Simulation summary

formula  symmetry  system  theory  remark  result
A15 Mo3Al  Pm-3n  r2SCAN structure  DFT (r2SCAN)  -  mean Fermi velocity 5.21 ×10⁵ m/s
amorphous oxide of Ga and Zn in the atomic ratio 1:2  -  O atom (neighbours Ga at 1.78 Å (which has 3 O), Zn at 1.93 Å (4 O), Zn at 1.99 Å (4 O); 2.95 Å from the defect) at an O vacancy (charge +1; the missing O was bonded to 2 Ga and 1 Zn; nearest metals Ga at 1.7 Å, Ga at 1.7 Å, Zn at 2.2 Å, Zn at 2.7 Å and Zn at 3.6 Å)  DFT (r2SCAN)  a learned potential made the glass; this form is never the stable one in HSE06  net s spin on the atom (in its PAW sphere) 0.002 electrons; net p spin on the atom (in its PAW sphere) 0.059 electrons
isolated Li adatom on an unsupported InSe monolayer  -  -  r2SCAN+rVV10  -  most stable charge with Fermi level in mid gap 1 e
methylated amorphous SiO2 with 2.8 Si-CH3/nm² and 1.4 OH/nm² (model of SiOCH)  -  reaction [C2H3O2]* + Ru(EtCp)(NC4H4) → EtCp* + [C2H3O2]Ru(NC4H4) (Ru(EtCp)(NC4H4) = (ethylcyclopentadienyl)(pyrrolyl)ruthenium) at a full inhibitor layer of acetic acid (bound by AcOH + OH* → C2H3O2* + H2O; 0.7 per nm²), cell footprint 1.45 nm²  r2SCAN+rVV10  not checked against measurements; one patch of a glass that a learned potential made; the by-product is still bonded; the slab may have a lower form  reaction energy (from the separated reactants to an intermediate that still holds the by-product) 2.14 eV
hydroxylated anatase TiO2(001) with 4.7 terminal OH/nm²  -  etch step HBr(g) → Br (on 1 Ti) + H (on 1 O) (HBr splitting its H-Br bond, starting over Ti and O), simulation cell with a 1.28 nm² cross-section parallel to the surface  rev-vdW-DF2//r2SCAN+rVV10  not checked against measurements  activation barrier (from the adsorbed state) 0.18 eV; transition-state energy (relative to the separated reactants) -0.05 eV; reverse barrier 0.32 eV; overall barrier (largest rise from any state to a later one) 0.18 eV
reaction Ti(N(CH3)2)3(NH2)(Cp)* → Ti(N(CH3)2)3Cp(NH)* + H* on N/Ti-terminated TiN(100)  -  -  rev-vdW-DF2  this method missed its lab check  activation barrier from the adsorbed reactant 1.07 eV
HfO2 (amorphous)  -  one N2 molecule, min.-energy site, 1 cell, d(center–nearest atom) = 1.79 Å in pristine glass, min. contact d(N···O) = 2.26 Å  PBE0-D3(BJ) on r2SCAN+rVV10 geometries  not checked against measurements; a learned potential made the glass; bonds of the glass change; for the intact gas, which may also react with the glass  solution energy (from the free gas, negative if bound) 1.81 eV
an isolated pair of neutral Li and Al atoms  -  lowest electronic state found, spin-unrestricted  scalar-relativistic r2SCAN  -  net number of unpaired spins (0.05 Å apart) 2; net number of unpaired spins (0.07 Å apart) 2; net number of unpaired spins (0.1 Å apart) 2; net number of unpaired spins (0.125 Å apart) 2; net number of unpaired spins (0.15 Å apart) 2; net number of unpaired spins (0.2 Å apart) 2
exchange reaction TaCl5(g) + AlI3(g) → TaCl4I(g) + AlClI2(g)  -  -  ωB97X-D3(BJ)  -  Ta-I distance (new bond in the first product) 2.61 Å; Ta-I Mayer bond order (new bond in the first product) 1.27; Hirshfeld charge on the Ta in the first product 0.54 e
SiClOC(CH3)(CHC(CH3)(O))(ads) → SiOC(CH3)(CHC(CH3)(O))(ads) + Cl(ads) on NiSi(111) (Ni/Si-terminated)  -  -  harmonic transition-state theory on r2SCAN+rVV10//rev-vdW-DF2  the same calculation in rev-vdW-DF2 missed its lab check on barriers; the surface itself rearranges  log10 of the backward rate constant in s⁻¹ (300 °C, per site at unit coverages) 2.5
AlCl-covered Co(0001)  -  0.85 nm² of surface per periodic cell  RPBE//rev-vdW-DF2  not checked against measurements; a forced packing, past saturation; the program warned about an electronic state  mean adsorption energy per adsorbate (negative if bound) (11.8 per nm²) -1.40 eV
wurtzite-type AlN with zinc substituted on 8.33% and hafnium on 8.33% of the cation sites  -  (0001) layer biaxially strained by 0%, one quasi-random Al40Zn4Hf4N48 structure, one polar domain  r2SCAN+rVV10  not checked against measurements  elastic constant C11 363 GPa; elastic constant C12 144 GPa; elastic constant C13 117 GPa; elastic constant C33 323 GPa; elastic constant C44 107 GPa
ZrO2 + 6.25 at.% Lu + 6.25 at.% Ta (cation basis), orthorhombic Pbca, antipolar  -  unstressed, disorder represented by a single Zr28Lu2Ta2O64 quasirandom cell  DFT (r2SCAN)  not checked against measurements  shortest edge of the pseudocubic cell 5.045 Å; middle edge of the pseudocubic cell 5.099 Å; longest edge of the pseudocubic cell 5.266 Å
Si3H8* + Cl* → SiH3SiH2SiH2* + HCl* on Si-terminated tetragonal MoSi2(112)  -  -  rev-vdW-DF2  not checked against measurements  reaction energy (each species adsorbed separately) 0.59 eV
diamond cubic elemental silicon  -  V_Si-Sn_Si pair, charge +1, spin 1/2, about C2h symmetry, nucleus: Si with 3 Si at 2.35 to 2.39 Å and 1 Sn at 2.87 Å, with the most spin, mean of 2 alike  hybrid DFT (HSE06)  sensitive to the k-mesh; the isotropic part lacks core polarization  principal ²⁹Si hyperfine value (smallest in size) -127 MHz; principal ²⁹Si hyperfine value (middle in size) -128 MHz; principal ²⁹Si hyperfine value (largest in size) -198 MHz
phosphosilicate glass (P/Si molar ratio 0.125, simulated as Si32P4O74)  -  one CO2 molecule, diffusion bottleneck of a single cell, in an Si8P2O10 ring, centered 2.21 Å from the closest atom of the guest-free glass, closest contact d(C–O) = 2.60 Å  r2SCAN+rVV10  not checked against measurements; the glass is a bond-switching model  barrier to permeation (highest point of the easiest path through the glass, relative to the free gas) 0.48 eV; barrier to diffusion (highest point of the easiest path through the glass, relative to the lowest site) 0.90 eV; zero-point correction to the barrier to permeation 0.04 eV
amorphous Ta2O5 surface with an OH density of 4.7 nm⁻²  -  MoCl5 adsorbed on a full inhibitor layer of acetylacetone (enol) (bound by Hacac + OH* → C5H7O2* + H2O; 3.1 per nm²), cell footprint 1.27 nm²  HSE06-D3(BJ)//r2SCAN+rVV10  not checked against measurements; one patch of a glass that a learned potential made; the slab has a lower form  molecular adsorption energy (negative if bound) -1.11 eV
gaseous SiBr(NMe2)2  -  name: bromobis(dimethylamido)silicon  ωB97M-V without VV10//ωB97X-D3(BJ)  -  dipole moment 2.73 D
gas-phase dissociation SiH2(OEt) → SiH(OEt) + H  -  -  PBE0-D3(BJ)//ωB97X-D3(BJ)  not checked against measurements  bond dissociation energy at 0 K 2.39 eV
Cl adsorbed on the Al-terminated γ-TiAl(110) surface  -  -  detailed balance with unit sticking on RPBE//rev-vdW-DF2  the same calculation in rev-vdW-DF2 missed its lab check on binding energies  log10 of the desorption rate constant in s⁻¹ (200 °C) -20.0; log10 of the desorption rate constant in s⁻¹ (300 °C) -14.1; log10 of the desorption rate constant in s⁻¹ (400 °C) -10.0
clean C54-TiSi2(001) surface  -  H2 adsorbed, cell footprint 1.57 nm²  transition-state theory on r2SCAN+rVV10  not checked against measurements; the slab has a lower form  Arrhenius activation energy of molecular desorption (250 °C) 0.33 eV; log10 of the prefactor of molecular desorption in s⁻¹ (250 °C) 14.7; log10 of the rate constant of molecular desorption in s⁻¹ (150 °C) 10.8; log10 of the rate constant of molecular desorption in s⁻¹ (250 °C) 11.5; log10 of the rate constant of molecular desorption in s⁻¹ (350 °C) 12.0; log10 of the rate constant of molecular desorption in s⁻¹ (450 °C) 12.4
gaseous SnH(NMe2)2  -  name: bis(dimethylamido)hydridotin  PBE0-D3(BJ)//ωB97X-D3(BJ)  not checked against measurements  vertical ionization energy 6.75 eV; adiabatic ionization energy 6.35 eV; vertical electron affinity 1.19 eV; adiabatic electron affinity 1.92 eV; anion vertical detachment energy 2.22 eV
amorphous oxide of In and Zn in the atomic ratio 2:1  -  Zn atom (bonded to 4 O; 2.18 Å from the defect) at interstitial H (charge -1; as a hydroxyl; nearest metals Zn at 2.2 Å, In at 2.6 Å, Zn at 2.9 Å, In at 3.1 Å and In at 3.1 Å)  HSE06 on r2SCAN geometries  such values missed their lab check; a learned potential made the glass; the structure isn't a minimum in HSE06; it may ionize in a larger cell; metals trap two of the electrons, and in HSE06 such forms are almost never as stable as charge +1; includes a lasting rearrangement of the glass  quadrupole coupling C_Q of ⁶⁷Zn 31.7 MHz
electron-induced heterolytic cleavage WOI2 → WOI⁺ + I⁻ in the gas phase  -  -  B2GP-PLYP-D3(BJ)//ωB97X-D3(BJ)  not checked against measurements  thermochemical threshold energy at 0 K 8.66 eV